Relaxed structures from a DFT study of these cases:
- an O vacancy with 2 N in place of 2 O beside it near the interface of amorphous HfO2 on amorphous Al2O3
- an O vacancy near the interface of amorphous HfO2 on amorphous Al2O3

They can include metastable forms and reference structures, such as a clean host or a free molecule. Learned potentials proposed many of the starting structures, and made any amorphous part.

A periodic cell (Al52Hf40N2O155, charge +3, net moment 1 μB), relaxed in r2SCAN:
249
Lattice="11 0 0 0 11 0 0 0 23.3476" pbc="T T T"
O 0.769 4.473 0.146
Hf 0.088 6.514 0.218
Hf 1.203 9.436 0.323
O 2.438 0.105 0.534
Hf 4.684 2.379 0.481
O 9.692 3.061 0.519
O 3.779 5.38 0.504
O 7.157 7.235 0.647
Hf 8.185 1.827 0.808
Hf 4.571 9.876 0.824
O 10.149 8.245 1.148
Hf 8.129 8.913 1.071
O 1.785 7.541 1.171
O 4.461 7.75 1.269
O 8.62 10.964 1.493
O 7.564 4.971 1.577
O 1 1.868 1.672
O 6.349 9.788 1.731
Hf 5.443 5.823 1.795
O 5.169 3.806 1.98
O 10.279 5.669 2.05
O 4.258 1.39 2.11
Hf 0.097 3.712 2.114
O 1.039 9.752 2.409
O 3.605 9.915 2.564
Hf 2.343 0.597 2.72
O 7.062 1.725 2.658
O 1.721 4.312 2.975
Hf 2.984 8 3.021
Hf 10.776 8.15 3.127
O 8.461 8.973 3.151
Hf 8.478 5.248 3.324
Hf 7.403 10.825 3.31
O 4.005 6.298 3.366
O 9.553 3.457 3.508
O 6.636 6.445 3.478
Hf 5.321 2.617 3.668
O 1.331 7.033 3.691
O 9.47 6.94 4.207
O 3.619 1.556 4.342
O 7.076 3.966 4.323
O 1.236 0.875 4.401
O 8.927 0.502 4.494
Hf 2.562 5.176 4.497
O 4.448 4.181 4.563
Hf 7.492 7.929 4.72
O 6.368 9.733 4.719
O 3.219 8.569 4.925
O 10.833 9.074 4.936
Hf 8.39 2.472 5.018
O 6.432 1.617 5.255
Hf 10.758 0.052 5.41
O 1.861 3.517 5.518
Hf 5.728 5.538 5.479
O 7.756 6.037 5.701
O 5.723 7.55 5.822
O 4.145 0.294 6.012
Hf 4.659 9.254 6.006
O 10.26 2.029 6.118
O 10.066 5.13 6.137
O 1.371 6.089 6.062
Hf 10.506 7.218 6.133
Hf 2.531 1.639 6.159
O 8.581 8.615 6.231
O 3.84 5.67 6.601
O 1.365 0.011 6.811
O 4.232 2.81 6.845
O 8.147 3.176 6.879
Hf 0.668 4.212 6.978
Hf 5.638 1.339 7.235
O 6.278 4.994 7.395
Hf 8.375 5.106 7.443
O 0.896 8.205 7.375
O 9.862 10.639 7.381
O 7.683 0.87 7.647
Hf 7.882 9.875 7.571
O 5.822 10.207 7.629
Hf 2.577 6.967 7.651
O 1.529 2.487 7.834
O 3.695 8.712 7.848
O 9.515 6.918 7.881
Hf 9.451 1.777 8.027
Hf 4.613 4.214 8.229
O 10.123 3.809 8.36
Hf 0.603 9.968 8.363
O 3.781 0.869 8.507
O 1.462 5.411 8.46
O 5.83 2.666 8.908
O 4.021 5.985 9.24
O 10.969 0.85 9.371
O 8.35 9.263 9.353
Hf 4.269 10.102 9.406
Hf 2.112 1.738 9.638
O 3.193 3.56 9.613
O 8.344 5.415 9.576
O 2.082 10.415 9.715
O 8.864 2.235 9.94
Hf 9.414 7.376 9.852
O 5.742 8.553 9.944
O 10.97 8.698 9.925
O 2.248 7.336 10.137
Hf 9.661 4.083 10.303
Hf 2.197 5.223 10.317
O 5.845 0.088 10.371
O 0.84 3.675 10.52
Hf 4.419 7.333 10.762
Hf 5.472 2.171 10.871
O 10.564 6.005 10.906
Hf 7.182 9.684 11.036
O 3.622 1.445 11.16
O 3.618 9.139 11.226
Hf 10.136 0.914 11.307
O 5.147 4.012 11.389
O 8.29 7.824 11.442
Hf 1.494 9.008 11.356
O 1.196 1.468 11.659
O 8.253 0.274 11.755
N 10.014 2.953 12.134
O 3.356 5.914 12.099
O 5.867 6.687 12.103
O 10.933 10.153 12.088
Al 0.87 3.216 12.273
Al 2.726 1.192 12.708
O 6.481 2.022 12.685
Al 5.139 5.163 12.679
Al 10.729 6.205 12.662
O 1.006 7.493 12.795
Al 7.375 7.294 12.884
O 0.894 4.904 13.015
O 6.851 9.112 12.968
O 2.106 10.419 13.203
Al 8.094 1.323 13.298
O 9.035 6.027 13.306
O 2.282 2.909 13.36
Al 2.475 6.674 13.532
O 4.237 0.616 13.598
O 9.847 0.802 13.628
N 6.563 4.491 13.787
Al 0.319 10.679 13.853
O 3.489 8.106 13.963
Al 5.623 1.498 14.162
O 8.685 2.847 14.192
Al 8.35 4.577 14.161
Al 3.591 9.971 14.228
O 4.553 5.672 14.395
O 7.039 0.466 14.546
Al 6.837 9.704 14.633
Al 1.623 4.099 14.685
O 6.814 7.213 14.682
O 0.893 1.189 14.886
Al 10.271 2.127 14.893
Al 4.893 7.458 14.938
O 2.082 5.835 15.069
O 5.175 9.402 15.197
O 10.792 9.645 15.184
O 10.879 3.856 15.255
Al 5.463 4.42 15.287
O 5.247 2.634 15.508
O 8.194 9.171 15.636
O 3.142 10.806 15.758
O 8.454 5.192 15.852
Al 8.2 7.338 15.926
Al 2.232 1.329 16.03
O 2.451 3.183 15.989
O 9.997 7.074 16.116
O 9.635 1.228 16.283
Al 10.303 5.199 16.433
Al 9.305 10.411 16.368
Al 0.075 8.456 16.47
O 4.295 7.187 16.593
Al 2.387 6.269 16.815
O 5.895 4.857 16.955
Al 4.309 10.275 17.041
O 1.646 7.918 17.125
Al 5.572 2.275 17.284
O 0.795 5.495 17.319
O 7.29 2.835 17.407
Al 7.684 4.673 17.41
O 7.355 7.124 17.482
O 5.406 0.59 17.56
Al 8.572 1.651 17.597
O 10.362 9.677 17.613
O 8.041 10.981 17.64
O 2.583 1.517 17.731
Al 2.597 3.355 17.786
Al 5.589 7.531 17.765
O 9.636 4.403 17.948
O 3.238 5.13 17.928
O 5.479 9.235 17.927
O 2.936 10.051 18.204
O 4.459 3.11 18.455
Al 4.94 4.926 18.518
Al 6.725 10.331 18.623
Al 2.097 8.635 18.688
O 1.204 3.488 18.916
Al 0.233 4.99 18.995
O 7.661 5.135 19.135
O 9.18 2.062 19.167
O 5.342 6.554 19.176
Al 10.694 10.36 19.225
Al 2.7 0.485 19.26
Al 7.961 7.033 19.305
O 0.866 0.622 19.509
O 9.67 7.017 19.525
O 7.479 8.905 19.498
Al 8.863 3.85 19.634
O 0.694 8.992 19.69
O 1.106 6.263 19.923
O 3.081 7.894 19.915
O 6.695 0.429 20.141
Al 1.003 2.275 20.193
O 2.76 1.957 20.305
O 5.376 4.422 20.303
Al 3.987 3.181 20.413
O 9.46 10.767 20.39
Al 8.279 1.263 20.545
O 10.336 4.235 20.541
Al 10.995 7.564 20.454
O 3.834 10.619 20.53
Al 2.687 6.288 20.743
O 7.886 3.045 20.905
Al 5.741 6.087 21.003
O 7.25 7.023 21.046
O 2.974 4.51 21.085
Al 3.989 8.864 21.132
Al 7.21 8.775 21.228
Al 5.284 0.35 21.317
O 5.088 2.251 21.447
Al 6.415 3.486 21.669
O 4.323 6.945 21.702
O 5.63 9.387 21.742
O 0.476 2.371 21.902
Al 9.572 10.617 22.132
O 0.114 8.075 22.173
O 8.501 0.996 22.328
Al 10.4 3.837 22.342
O 6.406 5.102 22.442
O 1.942 6.302 22.401
O 8.417 9.298 22.43
O 9.479 5.522 22.714
O 3.091 8.908 22.75
Al 2.51 4.526 22.868
O 0.104 10.925 22.903
O 5.152 0.47 23.114
O 2.817 2.768 23.197
Al 1.362 1.499 23.268
O 6.646 2.728 23.325
Al 7.821 5.73 23.309
Al 3.318 7.084 23.338

A periodic cell (Al52Hf40N2O155, charge +4), relaxed in r2SCAN:
249
Lattice="11 0 0 0 11 0 0 0 23.3476" pbc="T T T"
Al 3.324 7.137 0.064
O 0.774 4.478 0.159
Hf 0.075 6.518 0.243
Hf 1.216 9.465 0.335
Hf 4.735 2.246 0.453
O 9.693 3.046 0.512
O 2.449 0.129 0.552
O 3.777 5.436 0.579
O 7.117 7.232 0.593
Hf 8.204 1.8 0.81
Hf 4.528 9.968 1.008
Hf 8.088 8.896 1.081
O 1.752 7.586 1.21
O 10.071 8.195 1.151
O 4.431 7.802 1.377
O 8.602 10.942 1.477
O 7.498 4.979 1.578
O 0.989 1.903 1.661
Hf 5.407 5.795 1.834
O 6.332 9.771 1.818
O 4.45 1.102 2.025
O 5.1 3.722 1.955
O 10.211 5.624 2.025
Hf 0.069 3.723 2.132
O 0.903 9.84 2.359
Hf 2.325 0.675 2.735
O 7.111 1.753 2.685
O 3.467 9.912 2.72
O 1.69 4.381 2.953
Hf 2.941 7.982 3.117
Hf 10.718 8.278 3.124
O 8.464 9.011 3.171
Hf 8.464 5.269 3.311
Hf 7.392 10.847 3.329
O 3.993 6.292 3.427
O 9.536 3.468 3.528
O 6.624 6.479 3.481
Hf 5.265 2.596 3.661
O 1.231 7.108 3.722
O 3.443 1.782 4.111
O 9.444 6.962 4.187
O 7.062 4.001 4.327
O 1.178 0.882 4.387
O 8.897 0.549 4.541
Hf 2.548 5.141 4.514
O 4.454 4.187 4.573
Hf 7.467 7.96 4.743
O 6.372 9.789 4.779
Hf 8.342 2.521 5.022
O 10.791 9.136 4.958
O 3.181 8.472 5.057
O 6.392 1.645 5.275
Hf 10.714 0.096 5.426
Hf 5.699 5.586 5.448
O 1.803 3.523 5.504
O 7.73 6.072 5.711
O 5.71 7.595 5.843
Hf 2.556 1.636 6.003
Hf 4.617 9.32 6.048
O 10.022 5.09 6.112
O 1.327 6.054 6.053
Hf 10.497 7.188 6.062
O 4.124 0.296 6.162
O 10.256 2.08 6.203
O 8.579 8.631 6.241
O 3.802 5.673 6.564
O 1.38 0.053 6.774
O 4.189 2.809 6.837
O 8.104 3.177 6.91
Hf 0.621 4.18 6.977
Hf 5.59 1.364 7.244
O 0.871 8.197 7.333
O 6.218 5 7.366
Hf 8.325 5.12 7.421
O 9.855 10.682 7.395
Hf 7.859 9.928 7.534
Hf 2.554 6.969 7.585
O 5.815 10.224 7.706
O 7.65 0.919 7.753
O 1.598 2.507 7.84
O 9.516 6.891 7.824
O 3.637 8.732 7.89
Hf 9.415 1.827 8.064
Hf 4.551 4.242 8.187
Hf 0.64 9.976 8.274
O 10.07 3.829 8.407
O 1.467 5.392 8.452
O 3.864 1.012 8.764
O 5.794 2.778 8.963
O 3.966 6.006 9.2
O 0.001 0.847 9.342
O 8.32 9.325 9.317
Hf 4.26 10.137 9.407
O 8.283 5.441 9.538
Hf 2.097 1.758 9.629
Hf 9.401 7.449 9.737
O 2.072 10.46 9.697
O 3.211 3.592 9.752
O 5.707 8.582 9.887
O 10.944 8.781 9.869
O 9.019 2.249 10.176
O 2.179 7.351 10.163
Hf 9.576 4.168 10.342
Hf 2.117 5.244 10.341
O 5.756 0.106 10.512
O 0.697 3.755 10.623
Hf 4.367 7.362 10.682
Hf 5.245 2.2 10.859
O 10.493 6.104 10.853
Hf 7.118 9.642 10.992
Hf 10.183 0.704 11.209
O 3.611 9.165 11.222
O 3.404 1.507 11.323
O 8.195 7.785 11.271
Hf 1.517 9.019 11.291
O 8.274 0.174 11.693
O 5.172 3.949 11.736
O 0.895 1.608 11.857
O 5.812 6.802 12.018
O 3.359 5.976 12.065
O 10.877 10.055 12.086
Al 0.69 3.412 12.391
O 6.418 1.898 12.605
Al 10.715 6.439 12.567
N 9.714 3.743 12.676
Al 5.071 5.351 12.692
Al 7.423 7.266 12.767
O 0.974 7.658 12.777
Al 2.545 1.291 12.854
O 0.965 5.187 12.878
O 6.957 9.033 12.983
Al 8.018 1.225 13.129
O 2.041 10.45 13.148
O 2.124 3.034 13.419
O 9.131 6.47 13.375
O 9.858 0.9 13.505
Al 2.294 6.585 13.478
O 8.771 2.973 13.734
O 4.063 0.718 13.798
Al 0.285 10.637 13.809
N 6.823 5.236 13.904
Al 8.654 4.804 13.956
O 3.254 8.075 13.996
Al 5.579 1.514 14.134
Al 3.471 9.938 14.205
O 4.468 5.701 14.394
O 7.049 0.467 14.49
O 6.863 6.751 14.53
Al 6.811 9.722 14.586
O 0.926 1.12 14.881
Al 10.352 2.072 14.859
Al 1.712 4.034 14.857
Al 4.623 7.471 14.936
O 5.156 9.264 15.013
O 2.052 5.786 15.118
O 10.703 9.634 15.147
O 10.933 3.788 15.249
Al 5.609 4.634 15.232
O 5.424 2.883 15.266
O 8.12 9.029 15.558
O 8.614 5.154 15.775
O 2.968 10.544 15.8
Al 8.316 7.212 15.867
O 2.542 3.047 16.042
Al 2.261 1.185 16.078
O 9.53 1.196 16.139
O 10.088 7.061 16.153
Al 9.265 10.332 16.288
Al 10.37 5.165 16.456
Al 0.119 8.475 16.474
O 4.301 7.22 16.638
O 5.236 0.703 16.898
O 5.976 4.901 16.925
Al 2.381 6.239 16.87
Al 4.274 10.271 17.043
Al 5.569 2.354 17.054
O 1.667 7.904 17.15
O 7.309 2.808 17.268
Al 7.766 4.611 17.342
O 0.822 5.46 17.367
O 7.417 7.085 17.414
Al 8.527 1.587 17.522
O 8.005 10.908 17.543
O 10.37 9.718 17.577
O 2.547 1.418 17.78
Al 2.663 3.266 17.841
Al 5.661 7.554 17.752
O 9.649 4.324 17.905
O 3.28 5.094 17.924
O 5.58 9.307 17.886
O 4.526 3.073 18.348
O 3.002 10.008 18.285
Al 4.994 4.906 18.491
Al 2.124 8.6 18.724
Al 6.939 10.138 18.692
O 1.224 3.475 18.917
Al 0.236 4.988 19.045
O 9.146 1.984 19.088
O 7.676 5.048 19.073
O 5.41 6.557 19.154
Al 10.708 10.347 19.225
Al 2.696 0.446 19.334
Al 8.033 6.884 19.283
O 9.761 6.802 19.486
O 7.668 8.753 19.488
O 0.871 0.595 19.595
Al 8.879 3.768 19.59
O 0.663 8.936 19.651
O 6.714 0.375 20.023
O 1.158 6.214 19.978
O 3.089 7.873 19.967
Al 1.016 2.286 20.213
O 2.784 1.983 20.281
O 5.368 4.401 20.269
O 9.441 10.721 20.368
Al 8.279 1.221 20.514
Al 4.004 3.184 20.479
O 10.338 4.144 20.526
Al 0.014 7.502 20.459
O 3.795 10.615 20.594
O 7.879 2.987 20.85
Al 2.719 6.276 20.823
Al 5.747 6.057 21.005
O 7.318 6.907 21.027
O 3.01 4.504 21.174
Al 7.29 8.649 21.225
Al 4.012 8.845 21.171
Al 5.33 0.254 21.268
O 5.124 2.197 21.437
O 5.71 9.335 21.501
Al 6.442 3.439 21.664
O 4.357 6.936 21.741
O 0.518 2.38 21.925
Al 9.57 10.588 22.126
O 0.093 8.05 22.164
O 8.494 0.968 22.3
Al 10.415 3.833 22.357
O 6.404 5.048 22.419
O 8.424 9.264 22.435
O 1.967 6.327 22.465
O 9.476 5.499 22.705
O 3.15 8.934 22.807
O 0.108 10.917 22.876
Al 2.536 4.535 22.952
O 5.219 0.343 23.051
O 2.869 2.765 23.247
Al 1.382 1.52 23.282
O 6.665 2.692 23.321
Al 7.802 5.712 23.299

A periodic cell (Al52Hf40N2O155, charge +4), relaxed in r2SCAN:
249
Lattice="11 0 0 0 11 0 0 0 23.3476" pbc="T T T"
Al 3.315 7.162 0.042
O 0.77 4.503 0.143
Hf 0.065 6.547 0.225
Hf 1.22 9.495 0.361
Hf 4.714 2.266 0.452
O 9.688 3.064 0.503
O 3.769 5.456 0.546
O 2.444 0.154 0.565
O 7.144 7.26 0.572
Hf 8.194 1.828 0.816
Hf 4.531 9.983 1.007
O 10.099 8.248 1.141
Hf 8.094 8.923 1.089
O 1.763 7.601 1.171
O 4.432 7.834 1.35
O 8.615 10.972 1.482
O 7.477 4.984 1.571
O 0.993 1.925 1.671
O 6.34 9.806 1.81
Hf 5.367 5.809 1.852
O 4.437 1.142 2.031
O 5.077 3.748 1.954
O 10.199 5.656 2.009
Hf 0.072 3.754 2.131
O 0.929 9.838 2.381
O 7.101 1.772 2.671
O 3.48 9.947 2.717
Hf 2.35 0.72 2.763
O 1.672 4.385 2.99
Hf 2.918 8.019 3.102
Hf 10.695 8.29 3.138
O 8.463 9.018 3.171
Hf 8.448 5.276 3.292
Hf 7.41 10.876 3.342
O 3.94 6.304 3.353
O 9.541 3.49 3.523
O 6.617 6.481 3.498
Hf 5.275 2.631 3.668
O 1.222 7.138 3.692
O 3.467 1.827 4.148
O 9.424 6.959 4.203
O 1.232 0.897 4.44
O 7.092 4.024 4.35
O 8.926 0.575 4.529
Hf 2.573 5.177 4.532
O 4.489 4.226 4.596
Hf 7.449 7.955 4.741
O 6.379 9.804 4.774
Hf 8.361 2.548 5.045
O 3.181 8.516 5.04
O 10.787 9.158 4.959
O 6.406 1.665 5.253
Hf 10.739 0.113 5.441
O 1.877 3.547 5.555
Hf 5.691 5.578 5.592
O 7.708 6.109 5.805
O 5.719 7.625 5.855
O 1.286 6.076 6.012
Hf 4.63 9.341 6.032
O 4.169 0.336 6.13
Hf 2.585 1.663 6.083
Hf 10.461 7.22 6.096
O 10.257 2.12 6.182
O 10.001 5.12 6.155
O 8.593 8.641 6.226
O 3.78 5.871 6.405
O 1.391 0.063 6.818
O 8.087 3.212 6.938
Hf 0.617 4.199 6.964
O 4.303 2.916 7.056
Hf 5.618 1.355 7.219
O 0.862 8.235 7.329
O 9.871 10.687 7.398
O 6.203 5.054 7.528
Hf 8.331 5.152 7.479
Hf 2.57 6.99 7.501
Hf 7.875 9.901 7.541
O 7.683 0.891 7.62
O 5.831 10.199 7.728
O 1.529 2.487 7.842
O 9.505 6.937 7.88
O 3.639 8.749 7.883
Hf 9.427 1.816 8.052
Hf 0.623 9.99 8.32
O 10.088 3.85 8.413
O 1.407 5.491 8.412
Hf 4.775 4.13 8.637
O 3.773 0.921 8.667
O 5.91 2.5 9.085
O 3.942 6.04 9.222
O 8.363 9.331 9.344
O 10.94 0.864 9.417
Hf 4.24 10.102 9.394
Hf 2.127 1.761 9.621
O 8.324 5.48 9.624
O 3.052 3.623 9.675
Hf 9.439 7.44 9.815
O 2.061 10.431 9.75
O 10.988 8.732 9.904
O 8.88 2.275 10.023
O 5.748 8.553 9.996
Hf 9.607 4.137 10.332
Hf 2.041 5.296 10.268
O 2.209 7.357 10.345
O 5.775 0.081 10.483
O 0.699 3.724 10.6
Hf 4.378 7.334 10.778
O 10.606 6.064 10.874
Hf 5.576 2.083 11.018
O 5.285 4.079 11.04
Hf 7.168 9.696 10.986
O 3.631 9.173 11.241
Hf 10.125 0.953 11.317
O 3.658 1.599 11.292
Hf 1.497 9.056 11.338
O 8.333 7.897 11.421
O 1.141 1.53 11.728
O 8.091 0.467 11.772
O 5.914 6.635 12.05
O 3.397 5.808 12.093
O 10.834 10.178 12.072
Al 0.852 3.301 12.328
N 9.948 3.04 12.359
Al 5.152 5.093 12.51
Al 10.72 6.29 12.624
Al 2.704 1.245 12.761
Al 7.386 7.328 12.803
O 6.603 2.593 12.948
O 0.964 7.562 12.863
O 6.839 9.117 12.917
O 0.917 5.021 13.028
O 2.062 10.393 13.134
O 8.985 6.06 13.188
Al 8.044 1.349 13.321
O 2.256 2.957 13.404
N 6.559 4.034 13.489
Al 2.403 6.586 13.474
O 9.072 3.018 13.627
O 4.171 0.613 13.723
O 9.775 0.781 13.687
Al 0.277 10.62 13.815
O 3.485 8.011 13.913
Al 8.3 4.626 13.958
Al 3.497 9.867 14.163
O 4.774 5.645 14.298
O 6.976 0.483 14.47
O 6.88 7.207 14.622
Al 6.834 9.688 14.562
Al 1.696 4.048 14.758
O 0.918 1.1 14.857
Al 5.363 1.123 14.889
Al 10.403 2.078 14.876
Al 4.915 7.401 14.881
O 2.212 5.758 15.081
O 5.164 9.404 15.12
O 10.937 3.789 15.236
Al 5.582 4.396 15.179
O 10.758 9.613 15.173
O 5.171 2.756 15.498
O 8.181 9.217 15.591
O 8.413 4.965 15.694
O 2.963 10.56 15.735
Al 8.191 7.421 15.89
O 2.422 3.046 16.029
Al 2.216 1.178 16.066
O 9.946 7.017 16.054
O 9.569 1.281 16.21
Al 9.328 10.423 16.313
Al 10.261 5.106 16.374
Al 0.053 8.411 16.463
O 4.401 7.292 16.574
O 5.223 0.66 16.681
Al 2.315 6.204 16.829
O 5.929 4.841 16.891
Al 4.297 10.12 16.924
O 1.634 7.874 17.114
Al 5.503 2.319 17.228
Al 7.692 4.575 17.342
O 0.725 5.468 17.287
O 7.233 2.751 17.381
O 7.407 7.134 17.447
Al 8.563 1.641 17.594
O 10.349 9.677 17.586
O 8.042 10.967 17.593
O 2.594 1.415 17.751
Al 2.591 3.273 17.809
O 9.556 4.295 17.835
Al 5.661 7.596 17.77
O 3.242 5.09 17.873
O 5.628 9.356 17.927
O 3.023 9.985 18.21
O 4.449 3.064 18.433
Al 4.952 4.936 18.468
Al 2.123 8.591 18.684
Al 7.011 10.143 18.736
O 1.164 3.48 18.884
Al 0.196 5.028 19.009
O 9.197 2.026 19.148
O 7.652 5.073 19.061
O 5.367 6.569 19.136
Al 10.701 10.33 19.227
Al 2.702 0.433 19.295
Al 8.057 6.891 19.276
O 9.797 6.761 19.419
O 0.872 0.586 19.529
O 7.747 8.766 19.517
Al 8.855 3.807 19.605
O 0.671 8.929 19.629
O 1.185 6.228 19.907
O 3.094 7.892 19.938
O 6.723 0.412 20.015
Al 0.992 2.274 20.186
O 5.355 4.419 20.249
O 2.752 1.974 20.264
Al 3.98 3.183 20.446
Al 0.026 7.49 20.43
O 9.452 10.744 20.375
Al 8.29 1.253 20.539
O 10.316 4.21 20.511
O 3.808 10.622 20.542
Al 2.725 6.293 20.796
O 7.857 3.013 20.851
Al 5.741 6.064 20.99
O 7.314 6.912 20.997
O 2.997 4.514 21.14
Al 7.299 8.647 21.244
Al 4.014 8.858 21.15
Al 5.324 0.273 21.256
O 5.107 2.208 21.409
O 5.718 9.353 21.467
Al 6.413 3.456 21.659
O 4.356 6.956 21.717
O 0.493 2.394 21.899
O 0.047 8.037 22.123
Al 9.571 10.605 22.134
O 8.495 0.987 22.308
Al 10.404 3.859 22.348
O 6.397 5.066 22.404
O 1.959 6.348 22.425
O 8.422 9.289 22.44
O 9.461 5.511 22.701
O 3.147 8.963 22.781
Al 2.526 4.557 22.922
O 0.113 10.934 22.872
O 5.192 0.36 23.036
O 2.853 2.786 23.226
Al 1.368 1.542 23.283
O 6.643 2.7 23.31
Al 7.79 5.719 23.303
